1. interstitial H in loosely packed, low-density amorphous InGaZnO4 (5.53 g/cm³), 168-atom sample no. 6: DD-PBE0 (remark: a learned potential made the glass; not checked against measurements) energy below the CB edge at which the formation energies of the most stable +1 site and the most stable -1 site cross (hydride only for charge -1) -0.26 eV, +1/-1 transition level depth below the conduction band edge, from the global-minimum site of each charge state 0.11 eV
2. Si-O bond breaking by H2O in the water-solvated SiF3-OSi(OSiH3)3 cluster model of SiO2, 3 further explicit waters, in pure water, associative path: PBE0-D3(BJ)/SMD//B3LYP-D4 (remark: this method missed its lab check) relative Gibbs energy of the pre-reactive complex (25 °C, separated reactants as zero) 14.7 kJ mol⁻¹, ΔG_TS1 relative to the sum of the isolated reactants (Si–O bond making, T = 25 °C) 26.8 kJ mol⁻¹, free-energy difference at 25 °C (first intermediate, an adduct, minus separated reactants) 3.8 kJ mol⁻¹, Gibbs free energy change from the isolated reactants to the second transition state (hydrogen transfer) at 25 °C 7.0 kJ mol⁻¹, Gibbs free energy of the second intermediate (adduct) relative to the separated reactants at 25 °C -4.5 kJ mol⁻¹, Gibbs energy ΔG of transition state 3 (hydrogen transfer step) with respect to infinitely separated reactants at 25 °C 18.1 kJ mol⁻¹
3. 4H-SiC, O replacing C complexed with an interstitial O atom, in its lowest form at each charge: r²SCAN (remark: not checked against measurements) minimum principal component of the elastic dipole tensor for q = 0 (positive = expansive) 6.8 eV, intermediate eigenvalue of the elastic dipole tensor in charge state 0 (positive for lattice expansion) 10.1 eV, largest principal value of the elastic dipole tensor in charge state 0 (positive for lattice expansion) 25.5 eV
4. polar orthorhombic ZrO2, interstitial K atom: HSE06 (remark: a lower state may be missing; the carriers may be the host's own; the host's gap may be too narrow; this method missed its lab check) ε(+/0) − E_v 4.50 eV, E_c − ε(+/0) 1.03 eV